* Ti₃PbO₇ (P2₁/m): HSE06 with independent particles Abbe number from the HSE06 band structure 25.3, independent-particle optical dielectric constant from the HSE06 band structure 4.20, α_HSE06(193 nm) 86.99 per μm